First-principles data

Formula & Symmetry & Theory & Bulk modulus [GPa] \\
\hline
tetragonal Ca$_{2}$Pd$_{4}$CuSb$_{3}$ & P$\bar{4}$m2 & DFT (r2SCAN) & 91 \\